P4/mmm TiAl(001) on R-3m KLuS2(10-14), fit 3 by r2SCAN+rVV10 → smallest cross-interface atomic separation 2.58 Å, dipole potential step across the interface 1.96 eV
tetragonal Hg₂GeSe₄ (001)/cubic Si (100) interface by r2SCAN+rVV10 → smallest cross-interface atomic separation 2.25 Å, dipole potential step across the interface 0.199 eV
Pa-3 PdAs2(110) on F-43m BAs(110) by r2SCAN+rVV10 → smallest cross-interface atomic separation 2.03 Å, dipole potential step across the interface -0.408 eV
monoclinic ZrTe₃ (001)/SnSe (010) [Cmcm] interface by r2SCAN+rVV10 → smallest cross-interface atomic separation 3.57 Å, dipole potential step across the interface 0.342 eV
C2/c Cu6Sn5(110) on Fm-3m SrCl2(111), fit 2 by r2SCAN+rVV10 → smallest cross-interface atomic separation 2.30 Å, dipole potential step across the interface 0.635 eV
tetragonal Mo₅Si₃ (110)/hexagonal BN (0001) interface by r2SCAN+rVV10 → smallest cross-interface atomic separation 3.34 Å, dipole potential step across the interface 0.761 eV
cubic Rh (111)/trigonal CaMg₂Bi₂ (0001) interface by r2SCAN+rVV10 → smallest cross-interface atomic separation 2.61 Å, dipole potential step across the interface 2.08 eV
hexagonal Ho (101̄0)/cubic SrO (100) interface by r2SCAN+rVV10 → smallest cross-interface atomic separation 2.26 Å, dipole potential step across the interface 3.23 eV
P63/mmc PtSn(10-10) on Pnma CaZrO3(100) by r2SCAN+rVV10 → smallest cross-interface atomic separation 2.09 Å, dipole potential step across the interface 1.04 eV
cubic PrMg (110)/tetragonal AgAlTe₂ (101) interface by r2SCAN+rVV10 → smallest cross-interface atomic separation 2.62 Å, dipole potential step across the interface -0.642 eV
cubic Yb (110)/tetragonal MgF₂ (110) interface by r2SCAN+rVV10 → smallest cross-interface atomic separation 2.36 Å, dipole potential step across the interface -0.431 eV
Fm-3m SrCl2(111) on Cmc21 Si2N2O(100), fit 3 by r2SCAN+rVV10 → smallest cross-interface atomic separation 2.13 Å
cubic TiIr₃ (110)/cubic Cu₃NbSe₄ (110) interface, coincidence cell 2 by r2SCAN+rVV10 → smallest cross-interface atomic separation 2.39 Å, dipole potential step across the interface -1.34 eV
tetragonal SrGa₄ (101)/orthorhombic Au₂O₃ (100) interface by r2SCAN+rVV10 → smallest cross-interface atomic separation 1.79 Å, dipole potential step across the interface -1.61 eV
cubic NdS (100)/hexagonal KSnAs (101̄0) interface by r2SCAN+rVV10 → smallest cross-interface atomic separation 3.15 Å, dipole potential step across the interface -0.553 eV
triclinic HfZrO₄ (001) [baddeleyite (001)]/cubic Ca₂Ta₂O₇ (100) interface by r2SCAN+rVV10 → smallest cross-interface atomic separation 2.09 Å, dipole potential step across the interface -0.648 eV
Fm-3m SrTe(100) on Fd-3m Si(111) by r2SCAN+rVV10 → smallest cross-interface atomic separation 2.73 Å
rhombohedral AgScO₂ (011̄2)/SiO₂ (001) [I4̄2d] interface, coincidence cell 2 by r2SCAN+rVV10 → smallest cross-interface atomic separation 1.66 Å, dipole potential step across the interface -2.96 eV
P21/m Ta2Se3(10-1) on Pmn21 AgCd2GaS4(100) by r2SCAN+rVV10 → smallest cross-interface atomic separation 2.87 Å, dipole potential step across the interface -0.284 eV
Fm-3m Na2Se(110) on Fd-3m Si(111), fit 2 by r2SCAN+rVV10 → smallest cross-interface atomic separation 2.42 Å
cubic ZrMo₂ (110)/cubic CdSe (110) interface by r2SCAN+rVV10 → smallest cross-interface atomic separation 2.61 Å, dipole potential step across the interface -0.465 eV
hexagonal PdTe (101̄0)/cubic ZnTe (100) interface by r2SCAN+rVV10 → smallest cross-interface atomic separation 2.59 Å, dipole potential step across the interface -0.297 eV
cubic Pd (110)/cubic Gd₂O₃ (110) interface by r2SCAN+rVV10 → smallest cross-interface atomic separation 2.04 Å, dipole potential step across the interface 2.19 eV
cubic Ca₃PN (110)/SiO₂ (110) [I4̄2d] interface, coincidence cell 2 by r2SCAN+rVV10 → smallest cross-interface atomic separation 1.64 Å
tetragonal Mn₂Au (001)/tetragonal CdZnTe₂ (100) [zincblende (110)] interface by r2SCAN+rVV10 → smallest cross-interface atomic separation 2.52 Å, dipole potential step across the interface -0.174 eV
hexagonal Mg (101̄0)/cubic PbSe (100) interface by r2SCAN+rVV10 → smallest cross-interface atomic separation 2.80 Å, dipole potential step across the interface 0.0164 eV
cubic Ta (111)/cubic SrF₂ (111) interface by r2SCAN+rVV10 → smallest cross-interface atomic separation 2.17 Å, dipole potential step across the interface 1.91 eV
hexagonal Hf (0001)/trigonal HfS₂ (0001) interface by r2SCAN+rVV10 → smallest cross-interface atomic separation 2.45 Å, dipole potential step across the interface -0.514 eV
TaN (101̄0) [P6̄m2]/cubic Cs₂SnCl₆ (100) interface by r2SCAN+rVV10 → smallest cross-interface atomic separation 3.29 Å, dipole potential step across the interface 0.210 eV
Im-3m K(100) on Fm-3m LiF(100) by r2SCAN+rVV10 → smallest cross-interface atomic separation 3.09 Å, dipole potential step across the interface 0.937 eV
cubic ZrN (100)/tetragonal AgLaOS (001) interface by r2SCAN+rVV10 → smallest cross-interface atomic separation 2.23 Å, dipole potential step across the interface -1.88 eV
cubic TiN (100)/tetragonal PrOI (001) interface by r2SCAN+rVV10 → smallest cross-interface atomic separation 3.19 Å, dipole potential step across the interface -0.303 eV